p(2×1)-O/Mo(110) (0.5 ML, threefold hollow), intact adsorbed MoF6, coverage = 0.89/nm2 by r2SCAN on r2SCAN+rVV10 geometries (remark: partly dissociated, with a bond stretched by over 18%; at best metastable, as a reacted form is lower; a bond of the surface opens) → work function with the adsorbate present 6.07 eV
Si-doped polar orthorhombic Hf$_{0.5}$Zr$_{0.5}$O$_2$ (Pca2₁) with Si on 6.25% of cation sites, zero stress, one Hf$_{15}$Zr$_{15}$Si$_2$O$_{64}$ special quasirandom structure (SQS) by r2SCAN (remark: not checked against measurements) → orientationally averaged ε$_∞$ 4.74
single molybdenum adatom on the (111) surface of copper with quarter-monolayer nitrogen coverage by r2SCAN+rVV10 (remark: the added element's arrangement is assumed) → adatom–N bond length (shortest) at the lowest-barrier diffusion transition state 1.78 angstrom, perpendicular height at the transition state for the most favourable hop, referenced to the clean surface's highest atom 1.36 angstrom, net atomic charge from Bader analysis at the saddle of the easiest hop 1.39 e, magnitude of the adatom's Hirshfeld spin moment at the transition state of the lowest-barrier hop 1.56 Bohr magnetons
In$_2$O$_3$ in the amorphous state, O atom (neighbours In at 2.13 Å (which has 5 O), In at 2.24 Å (5 O), In at 2.29 Å (5 O), In at 2.52 Å (6 O); 2.71 Å from the defect) at an O vacancy (charge +2; the missing O was bonded to 3 In; nearest metals In at 2.2 Å, In at 2.4 Å, In at 2.6 Å, In at 3.2 Å and In at 3.6 Å) by LAK on r2SCAN geometries (remark: such values missed their lab check; a learned potential made the glass) → ¹⁷O quadrupole coupling constant (C_Q) -3.26 MHz, quadrupolar asymmetry 0.84
gaseous tin tetrafluoride (SnF4), Sn atom (bonded to 4 F), molecule in vacuo by r2SCAN+rVV10 → length of the Sn–F bond 1.88 angstrom
amorphous SiO$_2$ surface at a coverage of 4.1 OH per nm², Si atom (in C4H12NSi; bonded to N and 2 C, and to O of the surface) of the adsorbed product of the step O-H* + SiMe2(NMe2)2 → O-SiMe2(NMe2)* + HNMe2, coverage = 0.69/nm2 by r2SCAN ΔSCF on r2SCAN+rVV10 geometries (remark: not checked against measurements; one small patch, and a learned potential made the glass; the surface is metastable, as it has a lower form; the product may have lower forms) → Si 2p3/2 core-level shift relative to Si bonded to 2 N and 2 C in gas-phase SiMe2(NMe2)2 1.21 eV, initial-state part of the Si 2p3/2 shift (relative to Si bonded to 2 N and 2 C in gaseous SiMe2(NMe2)2) 1.62 eV, final-state (screening) part of the Si 2p3/2 shift (relative to Si bonded to 2 N and 2 C in gaseous SiMe2(NMe2)2) -0.41 eV
Mg interstitial in a-LaAlO$_3$, in the +2 charge state, mean over the most stable site of each cell by r2SCAN (remark: a learned potential made the glass) → Bader charge on the Mg atom 1.75 e, spin moment of the whole cell (N↑ − N↓) 0 Bohr magnetons
otherwise H-passivated (110) surface of Si, band of the Si-H stretch of SiH bonded to three Si (2 modes per cell) at the reacting site after the step SiH3CH3(g) → SiH2CH3* + H* (at two bonded surface atoms (bare Si and bare Si)), slab model with a cell area of 1.3 nm² by r2SCAN+rVV10 (remark: the product may have lower forms) → position of the band's lowest-lying mode in the harmonic approximation 2135 cm⁻¹, max. harmonic freq. in the band 2145 cm⁻¹
amorphous indium gallium zinc oxide with an atomic ratio of In:Ga:Zn = 2:3:1, Ga atom (neighbours O at 1.86, 1.91, 1.93 and 2.16 Å; nearest metal Ga at 2.96 Å; 1.78 Å from the defect) with the most spin in its sphere at an O vacancy (charge +1; the missing O was bonded to 1 In, 2 Ga and 1 Zn; nearest metals Ga at 1.8 Å, Ga at 2.3 Å, In at 2.3 Å, Zn at 2.8 Å and Ga at 3.4 Å) by LAK on r2SCAN geometries (remark: not checked against measurements; a learned potential made the glass; the isotropic part lacks core polarization; this form is never the stable one in HSE06) → A$_{iso}$(⁶⁹Ga) 1633 MHz, ⁶⁹Ga principal HFCC (smallest in magnitude) 1568 MHz, intermediate-magnitude ⁶⁹Ga A-tensor principal component 1568 MHz, ⁶⁹Ga hyperfine tensor eigenvalue of greatest magnitude 1762 MHz
the reaction Al(N(CH3)2)3Cl* → Al(N(CH3)2)3* + Cl* on Al/Ir-terminated IrAl(110) by r2SCAN+rVV10//rev-vdW-DF2 (remark: this method puts whole depositions too far uphill) → reaction energy E$_{rxn}$, non-interacting separate adsorbates -0.02 eV
high-Σ asymmetric grain boundary in fcc Rh (Σ75, 52.2°, planes (3 $\bar{4}$ 0)/(2 $\bar{1}$1 10)) with interstitial O, stability rank 3 (of 164 sites, from the most stable down) by ML interatomic potential, 0.92 solute atoms per nm² of area by r2SCAN (remark: not checked against measurements) → solute segregation energy with respect to the most stable solute site in bulk Rh (negative for attraction) -1.50 eV
Ge-substituted rutile TiO$_2$ (1 Ge_Ti per 16-f.u. cell), stress-free, space group Fmmm, the ideal rutile cell's axes a ≤ b by PBEsol on r2SCAN+rVV10 geometries (remark: this method missed its lab check) → optical relative permittivity parallel to a 7.09, ion-clamped dielectric constant along b 7.09, ε$_∞$ (E ∥ c) 8.49